First-principles data

r2SCAN+rVV10 run on periodically repeated stack of (001)-oriented TiO2 and SnO2 layers on a common anatase lattice, 5 and 1 cation planes in turn, stress-free, space group I-4m2 (remark: not checked against measurements) finished: mean bond length of Ti = 1.952 Å, shortest bond of Ti = 1.938 Å, effective coordination number of Ti = 6, largest displacement of Ti from its ideal site = 0.15 Å, mean bond length of Sn = 2.022 Å, shortest bond of Sn = 1.986 Å